| formula | symmetry | theory | remark | result |
|---|---|---|---|---|
| Ti2CrN3 | #139 | PBEsol | - | c13 129.2 GPa; c33 599.4 GPa; c44 133.8 GPa; maximum local spin moment 2.059 Bohr magnetons; MAE per atom (> 0 for easy axis) 0.028 meV atom⁻¹; K_MCA (> 0 for an easy axis) 0.500 MJ/m³ |
| Ta2CrRu | #123 | r2SCAN | - | c13 146.2 GPa; c33 474.4 GPa; c44 83.33 GPa; VRH Poisson's ratio 0.311; longitudinal acoustic velocity (polycrystalline average) 5.359 km/s; transverse elastic wave velocity in the polycrystal 2.808 km/s |
| VCo7 | #187 | r2SCAN | doubtful | c13 117.3 GPa; c33 385.1 GPa; c44 94.66 GPa; maximum local spin moment 1.886 Bohr magnetons; VRH Poisson's ratio 0.307; longitudinal acoustic velocity (polycrystalline average) 6.179 km/s |
| CdAlAsTe | R3m | r2SCAN | - | c13 33.12 GPa; c33 113.6 GPa; c44 21.72 GPa; VRH Poisson's ratio 0.296; longitudinal acoustic velocity (polycrystalline average) 4.204 km/s; transverse elastic wave velocity in the polycrystal 2.262 km/s |